Calculated properties

Calculations on C on Si's site next to interstitial H in alpha-quartz SiO2 (P3221) (charge -1, C1 symmetry) with PBEsol at r2SCAN's lattice yield a length of the defect's C-H bond of 1.113 Å. Calculations on an O atom (bonded to 4 Zn; to 3 Zn without the defect; 3.91 Å from the defect) at an O vacancy holding one H (charge -1; as H on metal; the missing O was bonded to 4 Zn; nearest metals Zn at 1.1 Å, Zn at 1.6 Å, Zn at 2.2 Å, Zn at 3.2 Å and Zn at 3.3 Å) in amorphous indium gallium zinc oxide with an atomic ratio of In:Ga:Zn = 1:1:4 with r2SCAN (remark: such values missed their lab check; a learned potential made the glass; metals trap two of the electrons, and in HSE06 such forms are almost never as stable as charge +1; includes a lasting rearrangement of the glass) yield an oxygen-17 quadrupolar coupling C_Q of 1.34 MHz and a η (EFG) of 0.61. Calculations on the reaction NH2N* → NH2* + N* on Rh(211) with rev-vdW-DF2 yield a N···N distance in the TS, breaking bond of 1.80 Å, an imaginary frequency of the transition state (magnitude, rigid slab) of 382 cm^-1, a net Bader charge of the adsorbate at the transition state of -0.57 e and a ZPVE correction to the forward barrier height of -0.04 eV. Calculations on an O atom (neighbours In at 2.10 Å (which has 5 O), In at 2.21 Å (6 O), In at 2.21 Å (6 O); 2.48 Å from the defect) at an O vacancy (charge +2; the missing O was bonded to 3 In; nearest metals In at 2.5 Å, In at 2.7 Å, In at 2.8 Å, In at 2.9 Å and In at 3.6 Å) in a-In$_2$O$_3$ (1 eV smearing, energy calibration from the experimental ZnO peak position) with r2SCAN with half a core hole (remark: such values missed their lab check; a learned potential made the glass) yield an oxygen K-edge photoabsorption onset (defined by σ reaching 0.25 Mb) of 530.34 eV, an O K-edge XAS centroid (528–548 eV) of 538.08 eV, an E$_{peak}$ (O K-edge XAS, peak 1 of 3) of 533.2 eV, a position of the 2nd of 3 oxygen K-edge absorption peaks of 538.5 eV and an energy position of peak 3 of 3 in the O K-edge absorption spectrum of 541.4 eV. With harmonic transition-state theory on r2SCAN+rVV10//rev-vdW-DF2, we obtain for the reaction Co(Me-amd)2* → Co(Me-amd)* + Me-amd* on Co/Si-terminated CoSi(100) (Me-amd: N,N'-dimethylacetamidinate) (remark: the same calculation in rev-vdW-DF2 missed its lab check on barriers; the energy of spin polarization is rev-vdW-DF2's; may be bound too weakly, as this method favours another spin; the barrier may be far too high, as the path may not begin at the reactant's lowest pose; DFT didn't follow the whole path; the slab's lower magnetic state isn't used) a log10 of the forward rate constant in s⁻¹ at 200 °C of -2.5, a log10 of the forward rate constant in s⁻¹ at 300 °C of 0.4, a log10 of the forward rate constant in s⁻¹ at 400 °C of 2.4, a base-10 logarithm of the per-site reverse rate constant in s⁻¹ at 300 °C and unit coverages of -1.4 and a log10 of the probability of reaction per surface impingement from the gas at 300 °C of 0.0. Calculations on Ga on Sn's site in rutile SnO2 (P42/mnm) (charge -1, no free-carrier scattering, 1e20 defects/cm³, 300 K, relaxation-time approximation) with PBEsol (partly with r2SCAN force constants) + T-matrix and Boltzmann transport (remark: the same calculation in r2SCAN missed its lab check on dopants that give free carriers; the defect's scattering is probably a little low) yield a frequency below which phonons contribute 50% of κ$_L$ of 2.9 THz and a phonon mean free path at 50% cumulative thermal conductivity of 62 nm. With r2SCAN-D4/SMD//B3LYP-D4, we obtain for H$_3$O⁺-mediated Sc–N bond hydrolysis in Sc(OH)$_2$(H$_2$O)–NHSc(OH)$_2$(H$_2$O) (ScN cluster model) in aqueous solution (hydrolysis in 1 M etchant with 3 extra explicit solvent waters) (remark: this method missed its lab check; the change with temperature is unreliable; the metal has fewer neighbors than in many solids, so may react far more easily than its film; the metal may hold too few waters; ωB97M-V's barriers on metals are below measured ones; forms with a further bridge, which can be much lower, were left out) a log10(k$_{Eyring}$/s⁻¹) per bond at 80 °C with 1 mol/L etchant of 5.0 and a log10(k$_{Eyring}$/s⁻¹) per bond at 160 °C with 1 mol/L etchant of 6.2. With ωB97M-V/SMD//B3LYP-D4, we obtain for the H$_3$PO$_4$-aided aqueous reaction of water with the SiO$_2$ model cluster Si(OH)F$_2$-OSiH$_3$ that breaks the Si–O bond (associative pathway, 3 additional explicit waters, etchant concentration 1 mol/L) (remark: this method missed its lab check) a maximum Gibbs energy rise from the reactants or any minimum to a later transition state at 25 °C of 59.5 kJ/mol, a log10(k$_{Eyring}$/s⁻¹) per bond at 25 °C with 1 mol/L etchant of 2.4 and a log10 of the dilute-limit bimolecular TST rate constant per bond in M⁻¹ s⁻¹ at 25 °C of 2.4. With harmonic transition-state theory on optB88-vdW//rev-vdW-DF2, we obtain for cyclo[CCCH$_2$CH$_2$CCCH$_2$CH]_ad → CCH$_2$CH$_2$CCCH$_2$CHC_ad on the (111) surface of Ir (remark: the same calculation in rev-vdW-DF2 missed its lab check on barriers) a log10 of the forward rate constant in s⁻¹ at 200 °C of 2.3, a log10 of the forward rate constant in s⁻¹ at 300 °C of 4.3, a log10 of the forward rate constant in s⁻¹ at 400 °C of 5.6 and a log10 of the reverse rate constant in s⁻¹ at 300 °C of -3.1. With PBEsol (partly with r2SCAN force constants) + T-matrix and Boltzmann transport, we obtain for a Se-on-Ge substitution (Se$_{\mathrm{Ge}}$) in zinc-blende Ge$_{0.5}$Si$_{0.5}$ (ordered approximant, q = +1 defect with 1 unpaired e⁻, 1E20 defects/cc, free-carrier scattering not included) (remark: the same calculation in r2SCAN missed its lab check on dopants that give free carriers; leaves out scattering by the defect's spin or reorientation; from a small supercell, whose images affect the defect strongly; the real, disordered material conducts heat much less well) a mean phonon-defect scattering rate τ⁻¹ at 0.5 THz from the force-constant perturbation V$_K$ alone of 0.054 ns⁻¹, a mean phonon-defect scattering rate τ⁻¹ at 1 THz from the force-constant perturbation V$_K$ alone of 1.0 ns⁻¹, a mean phonon-defect scattering rate τ⁻¹ at 1.5 THz from the force-constant perturbation V$_K$ alone of 7.2 ns⁻¹, a mean phonon-defect scattering rate τ⁻¹ at 2 THz from the force-constant perturbation V$_K$ alone of 51 ns⁻¹, a mean phonon-defect scattering rate τ⁻¹ at 3 THz from the force-constant perturbation V$_K$ alone of 40 ns⁻¹ and a mean phonon-defect scattering rate τ⁻¹ at 4 THz from the force-constant perturbation V$_K$ alone of 30 ns⁻¹. Calculations on the reaction HfCl4 → HfCl3* + Cl* (dissociative adsorption) on adsorbate-free Ge(100) reconstructed p(2×2) with buckled dimers (surface supercell of 1.28 nm²) with r2SCAN+rVV10 (remark: this method missed its lab check on barriers) yield an activation barrier relative to the adsorbed state of 0.18 eV, an apparent barrier referenced to separated reactants of -0.93 eV and a reverse barrier of 0.01 eV. With rev-vdW-DF2, we obtain for AlH$_3$Cl(ads) → AlH$_3$(ads) + Cl(ads) on the Cu(111) surface an Al-Cl separation at the saddle point for the dissociating bond of 2.84 Å, an imaginary frequency of the transition state (magnitude, rigid slab) of 86 cm^-1, a net Bader charge of the adsorbate at the transition state of -0.22 e and a ZPVE correction to the forward barrier height of -0.05 eV.